Calculated properties

Compound  Symmetry  System  Method  Remark  Result
bare GaAs(110)  -  surface As atom (bonded to 2 Ga, and to O of the adsorbate; 1.3 Å above the adsorbate-free surface's top heavy atom) beside intact adsorbed O3, coverage 0.74 per nm²  r2SCAN ΔSCF on r2SCAN+rVV10 geometries  its lab check passed, but had no case like this; its calibration, in a metal, may not carry over; at best metastable, as a reacted form is lower; a bond of the surface opens  As 3d5/2 core-level binding energy (CLBE, from the surface's pre-adsorption vacuum level, aligned to one measured peak) 46.42 eV
pristine (111) facet of Ni  -  ordered monolayer of the phosphonic acid C6H7O3P (R-PO(OH)2 → RPO3H* + ½ H2, R = phenyl)  r2SCAN+rVV10 on rev-vdW-DF2 geometries  this kind of calculation missed its lab check  surface density that minimises the energy per adsorbed molecule (3.21, 3.85 and 4.81 compared) 3.85 molecules/nm²
vacant O site in amorphous SnO$_{2}$  -  site-averaged value  HSE06 (relaxed in HSE06)  a learned potential made the glass; not checked against measurements; the RPA puts such levels lower in energy; some of its traps are shallow in r2SCAN, and may ionise in a larger cell; at some sites another trap is over 1 eV lower  (2+/0) defect level below the bottom of the conduction band -0.70 eV; CTL (+2/0) depth from the CBM, including any downhill hop at each charge -0.80 eV; ε(+2/0) below the CBM, with both charge states at the same site -0.37 eV
atomic H adsorbed on Si-terminated IrSi(011) (axes b < a < c) precovered with 8.9 Cl per nm²  -  simulation cell of 1.57 nm² in the surface plane  optB88-vdW//rev-vdW-DF2  the same calculation in rev-vdW-DF2 missed its lab check on clean surfaces  formation energy w.r.t. H$_{2}$ gas -0.43 eV; change in adsorption energy relative to the clean surface (positive = weaker binding) -0.14 eV
NH$_{3}$-aided aqueous reaction of water with the SiO$_{2}$ model cluster Si(OSiH$_{3}$)$_{3}$-OSiH$_{3}$ that breaks the Si–O bond  -  1 M etchant, 3 more waters treated explicitly, associative channel  LC-ωPBE-D3(BJ)/SMD//B3LYP-D4  this method missed its lab check  G(reactant complex) − G(separated reactants) at 25 °C 37.3 kJ mol⁻¹; free energy of TS1 (Si–O formation with H transfer) relative to the isolated reactants at 25 °C 67.8 kJ mol⁻¹; G$_{rel}$ of the intermediate (adduct, 25 °C, separated reactants as reference) 29.4 kJ mol⁻¹; G(TS2) − G(separated reactants) for the Si–O bond-breaking step at 25 °C 66.8 kJ mol⁻¹; Gibbs energy ΔG of the post-reactive complex relative to the reactants at infinite separation (25 °C) 14.6 kJ mol⁻¹
a-InZnO (In:Zn = 1:3)  -  H atom (of a hydroxyl; nearest O at 0.969 and 2.70 Å; its O has Zn at 1.97 Å (which has 4 O), Zn at 2.07 Å (4 O), In at 2.27 Å (5 O)) at interstitial H (charge +1; as a hydroxyl; nearest metals Zn at 2.4 Å, Zn at 2.5 Å, Zn at 2.7 Å, In at 2.8 Å and Zn at 3.0 Å)  LAK on r2SCAN geometries  such values missed their lab check, which had only other elements; a learned potential made the glass  electric quadrupole coupling constant C_Q of the ²H nucleus 0.297 MHz; asymmetry parameter of the nuclear quadrupole interaction 0.03
clean AlAs(110) surface  -  neutral Sb atom on As's site, 1.36 nm² slab cell  rev-vdW-DF2//r2SCAN+rVV10  r2SCAN+rVV10 missed its lab check  surface segregation energy from the 6th atomic layer, negative if favorable -0.45 eV; segregation energy from the sixth atomic layer to the second atomic layer, negative if favourable -0.07 eV; energy change on moving the atom from the sixth layer to the third layer -0.09 eV; energy of the atom in the fourth layer relative to the sixth layer -0.01 eV
Al8SbAs7  F-43m  C on As's site, an ordered alloy, on the 24g site with 4 Al neighbours at a mean 2.47 Å, with the pure elements as reservoirs  r2SCAN with HSE06 band edges  not checked against measurements  midgap formation energy 2.12 eV; lowest-formation-energy charge state at midgap -1 e
HfO$_{2}$(001) (monoclinic, fluorinated, bridging F: 7.6 nm⁻²)  -  surface Hf atom (bonded to 4 O and 2 F, and to F of the adsorbate; 1.5 Å below the adsorbate-free surface's top heavy atom) beside reacted NF3 (split into NO (with O from the slab, with no bond to the surface) and 3 × F (on Hf)), coverage = 0.95/nm2  r2SCAN ΔSCF on r2SCAN+rVV10 geometries  its lab check passed, but had no case like this; one of several forms of this termination; the surface is metastable, as it has a lower form; its calibration, in a metal, may not carry over; other products may be lower; less sure for a transition metal in a compound  Hf 4f7/2 core-level binding energy (CLBE, from the surface's pre-adsorption vacuum level, aligned to one measured peak) 23.57 eV
Ti–O bond cleavage in Ti(OH)$_{3}$-OTi(OH)$_{3}$ (a cluster model of TiO$_{2}$) by HF in aqueous solution  -  1 M etchant, no further explicit water, pathway beginning with the metal binding the incoming group  ωB97M-V/C-PCM//B3LYP-D4  this method missed its lab check; includes the metal's uptake of water; the metal may hold too few waters; forms with a further bridge, which can be much lower, were left out  Gibbs energy ΔG of the post-reactive complex relative to the reactants at infinite separation (25 °C) -1.4 kJ mol⁻¹
a-GaZnO (Ga:Zn = 5:1)  -  O atom (bonded to 3 Ga; to 2 Ga without the defect; 3.09 Å from the defect) at an O vacancy with one H 2.0 Å away (charge -1; as H on metal; the missing O was bonded to 3 Ga; the metals nearest to the vacant site are Ga at 1.2 Å, Ga at 1.5 Å, Ga at 2.9 Å, Ga at 3.3 Å and Ga at 3.5 Å)  r²SCAN  not checked against measurements; a learned potential made the glass; metals trap two of the electrons; includes a lasting rearrangement of the glass; without the cell's charged background, about 0.2 eV higher per unit of positive charge; with the core hole its sign may differ  ΔE$_{B}$(O 1s, initial state) with respect to the pristine-film O average -0.53 eV; initial-state O 1s core-level shift (CLS) from the same atom's binding energy in the pristine structure -0.12 eV
BN  F-43m  Ni on B's site, charge +1, spin 1, about Cs symmetry, nucleus: N with 3 B at 1.53 to 1.57 Å and 1 Ni at 1.77 Å, 1.77 Å from the atom with the most spin, mean of 2 alike  HSE  -  ¹⁴N isotropic hyperfine coupling constant 8.03 MHz; ¹⁴N anisotropic hyperfine constant b (A∥ = a + 2b) 5.96 MHz; e²Qq/h (¹⁴N) 0.85 MHz; nuclear quadrupole coupling asymmetry η 0.04; N↑ − N↓ in the atom's Voronoi cell 0.204 electrons; net s-electron spin within the atom's projector augmented-wave sphere 0.008 electrons
bulk ZnTe (F-43m) in which Li substitutes for 6.25% of the Zn (N_Li = 1.1×10²¹ cm⁻³)  -  periodic doping, neutral charge state, lattice vectors held at pristine r2SCAN+rVV10 values, SOC off  r²SCAN  the same calculation in HSE06 missed its lab check  calculated ΔE$_{g}$ on doping (host-like band edges) 0.095 eV
elementary step HCOOH* ⟶ COOH* + H* on a Ru(0001) surface precovered with 2,4-dimethylpentadienyl (C7H11) at 1.3 nm⁻²  -  1.59 nm² cell, dmpd: 2,4-dimethylpentadienyl  r2SCAN+rVV10//rev-vdW-DF2  the same calculation in rev-vdW-DF2 missed its lab check on clean surfaces' barriers; the saddle has no imaginary mode on a rigid slab  reaction barrier measured from the adsorbed reactant 0.16 eV; reverse barrier height, E$_{b}$,rev, from products at infinite separation on the surface 1.14 eV
ferroelectric Pca2_1 Hf$_{0.5}$Zr$_{0.5}$O$_{2}$(001) film sandwiched between N-terminated HfN(111) electrodes under short-circuit conditions  -  8 cation planes thick, ordered alloy, rock-salt HfN strained to fit the film, abrupt single-domain model, polarization counted from cubic fluorite, at the interface that the polarization points away from  r2SCAN+rVV10  not checked against measurements; the electrode is strained by up to 5.3%; an electrode reconstructed  interfacial separation (outermost film cations to first electrode plane) 3.92 Å; first-layer buckling of the electrode 0.36 Å; Bader charge summed over the near half of the electrode, per interface area 2.11 e/nm²; mean Bader charge q$_{Bader}$ of the film's outermost O -1.30 e; maximum protrusion of film oxygen beyond the film's outermost cations 1.24 Å
diffusion of the interstitial F along the coincidence interface of Al3Sc(111) with Ti-terminated TiN(111)  -  matched at 1:4 surface cells, rotated by 0°, TiN strained by -3.4% and -3.4%  GGA-PBEsol  the same calculation in r2SCAN missed its lab check; an idealized interface  segregation energy relative to the same defect in bulk Al$_{3}$Sc (negative = favourable) -0.54 eV
o-Hf$_{0.5}$Zr$_{0.5}$O$_{2}$(100) on a-SiO$_{2}$  -  O vacancy (charge +1; spin moment 1 μB; 4.5 Å into the orthorhombic Hf0.5Zr0.5O2 from the interface; nearest its centre are Zr at 2.2 Å, Hf at 2.2 Å and Hf at 2.4 Å) in a stack  PBEsol on HSE06 geometries  atoms' shifts narrowly missed their lab check; one small model of the interface; the alloy is an ordered stand-in  defect-induced Zr 3d BE shift in the initial-state approximation (one atom, 3.4 Å from the defect center) 0.17 eV
ZnGaInO$_{4}$  P2/m  Sn$_{Ga}$–V$_{In}$ pair, cation-ordered model, 6-fold O-coordinated In site, mean neighbour distance 2.19 Å, spin moment 1 μB at charge -1 and 0 μB at charge -2  HISS  the same atoms are lower as another defect; such values missed their lab check  emission bandwidth at 0 K for electron capture by a center of charge -1 0.53 eV
hydroxyl-terminated α-Al$_{2}$O$_{3}$(0001) (15.3 μ-OH/nm²)  -  loss peak (mostly the antisymmetric C-H stretch of CH3 bonded to Si) in the infrared difference spectrum (after less before, reacting groups only, field normal to the surface, 20 cm-1 line width) of the step O-SiMe3* + AlMe3 → O-AlMe2* + SiMe4 (earlier: SiMe3(NMe2) binds at O-H and loses NMe2 as HNMe2), lateral cell size 1.4 nm²  r2SCAN+rVV10  such values missed their lab check in r2SCAN+rVV10; the product may have lower forms  harmonic frequency ω 3083 cm⁻¹
bixbyite In$_{2}$O$_{3}$  -  N$_{O}$–Zn$_{In}$ pair, charge +4, C1 symmetry, local vibrational mode: the 3rd highest of 4 found about its light atoms  r²SCAN  its lab check passed, but had no case like this; the defect has a further local mode, which wasn't calculated  harmonic ¹⁴N → ¹⁵N isotope shift for the defect N atom -6.3 cm⁻¹
amorphous In-Ga-Zn oxide (In:Ga:Zn = 5:1:6)  -  O atom (bonded to 1 In and 3 Zn at 1.95 to 2.14 Å), defect-free, quenched sample 5  r²SCAN  such values missed their lab check; a learned potential made the glass  C_Q (e²qQ/h) of ¹⁷O -1.90 MHz; asymmetry parameter of the nuclear quadrupole interaction 0.81
ordered Ga$_{0.5}$Al$_{0.5}$Sb  P$\bar{4}$m2  Ti$_{Al}$, alloy with an ordered atomic arrangement  DD-RSH-CAM  -  shortest Ti–Sb separation, defect charge 0 2.74 Å; off-centre displacement of the Ti atom at charge 0 0.04 Å; shortest Ti–Sb separation, defect charge -1 2.76 Å; off-centre displacement of the Ti atom at charge -1 0.02 Å
zinc-blende ZnS(110) with one H$_{2}$S per top-layer Zn, one third dissociated to SH + H  -  surface S atom (bonded to 2 H; accepting an H bond from S, donating an H bond to S; 2.2 Å above the adsorbate-free surface's top heavy atom) beside reacted HBr (split into Br (on Zn) and H (on S)), coverage = 0.82/nm2  r2SCAN ΔSCF on r2SCAN+rVV10 geometries  its lab check passed, but had no case like this; the surface is metastable, as it has a lower form; other products may be lower  S 2p3/2 core-level binding energy (CLBE, from the surface's pre-adsorption vacuum level, aligned to one measured peak) 168.27 eV; XPS chemical shift of S 2p3/2 from the substrate component 1.90 eV; S 2p3/2 CLS in the initial-state approximation, relative to the substrate peak 0.37 eV; S 2p3/2 XPS shift due to final-state effects, measured from the substrate's own peak 1.53 eV
reaction AlCl3* → AlCl2* + Cl* on Al-terminated θ-CuAl2(001) precovered with 2.2 hfac per nm²  -  1.83 nm² cell, hfac: hexafluoroacetylacetonate  optB88-vdW//rev-vdW-DF2  the same calculation in rev-vdW-DF2 missed its lab check on clean surfaces' barriers; the surface itself rearranges; counts from the reactant's rearranged layer; the search may have missed a lower arrangement of the layer  saddle-point energy with respect to the gaseous reactant -1.09 eV